{"formula": "MnCo2InN", "sg": "P4/mmm", "case": "-0.8% uniaxial strain along [001]", "xc": "MACE-MPA-0 (machine-learned potential)", "elastic strain energy [meV per atom]": 0.568, "longitudinal stress in uniaxial tension (+) or compression (−) [GPa]": -1.925}
{"formula": "Hf₃Pd₂Pb₃", "sg": "P6̄2m", "xc": "r2SCAN", "electronic density of states near the Fermi level (within about 0.2 eV) [states/eV per atom]": 0.559}
{"formula": "Sr₂Pd₃ZnGe₄", "sg": "P4̄m2", "xc": "SevenNet-l3i5 (machine-learned potential)", "remark": "without LO-TO splitting", "highest optical phonon frequency at Γ [cm^-1]": 179}
{"formula": "MnFe₄Co₂Ni", "sg": "I4/mmm", "xc": "rVV10", "E_form [eV/atom]": 0.05}
{"formula": "Ba₃Ge₂Si₂", "sg": "Immm", "case": "at 6 GPa", "xc": "r2SCAN", "electronic density of states near the Fermi level (within about 0.2 eV) [states/eV per atom]": 0.462}
{"formula": "Al₂CS", "sg": "I4̄2d", "xc": "PBEsol", "cell volume per atom [Å³ per atom]": 15.2}
{"formula": "SrPbZn₂O₂S₂", "sg": "P3m1", "xc": "HSE06+BSE", "R(589 nm) [%]": 20.57, "index of refraction n for 589 nm light": 2.660}
{"formula": "tetrafluorosilane", "sg": "C2/c", "case": "biaxially strained by +1% in the (001) plane", "xc": "HSE06+D3", "computed band gap [eV]": 10.26}
{"formula": "W₅Ge₃", "sg": "I4/mcm", "xc": "SG4", "electronic density of states near the Fermi level (within about 0.4 eV) [states/eV per atom]": 0.623}
{"formula": "ordered PbGe₀.₂₅Si₁.₇₅", "sg": "P3m1", "case": "at 2 GPa", "xc": "r2SCAN", "remark": "doubtful: the cell's symmetry or starting geometry may have kept it from a lower structure", "a-axis length [Å]": 3.756, "c-axis lattice parameter [Å]": 24.74, "ρ [g/cm3]": 6.033, "mean distance to the closest neighbouring atom [Å]": 2.497, "shortest center-to-vertex distance in the Pb coordination polyhedron [Å]": 2.675, "longest Pb–X distance (X = first-shell neighbor) [Å]": 3.197}
{"formula": "La₂RhAl₄Ge₂", "sg": "I4/mmm", "xc": "PBEsol", "cell volume per atom [Å³ per atom]": 20.4}
{"formula": "LaV₂Si₂C", "sg": "P4/mmm", "case": "cell parameters taken from LaW₂Si₂C", "xc": "r2SCAN", "mean distance to the closest neighbouring atom [Å]": 2.362, "mean distance d_avg of the 2 nearest atoms from the V site [Å]": 2.116}
{"formula": "SnSi₇C₃Ge₅", "sg": "R3m", "case": "shear strain of +0.75% between the [11̄00] and [112̄0] directions", "xc": "PET-OMat-S (machine-learned potential)", "elastic strain energy [meV per atom]": 0.144, "shearing stress (τ) [GPa]": 0.363}
{"formula": "SnNi3S4", "sg": "P-43m", "xc": "PET-OMat-S (machine-learned potential)", "remark": "without LO-TO splitting", "highest optical phonon frequency at Γ [cm^-1]": 327}
{"formula": "Si7Ge2Sn5", "sg": "R3m", "case": "-2.4% biaxial strain in the (10-10) plane", "xc": "r2SCAN", "cell volume per atom [Å³ per atom]": 24.6}
{"formula": "Mg4Mo3WN8", "sg": "Imm2", "xc": "evGW0@r²SCAN", "computed min. direct gap [eV]": 2.303}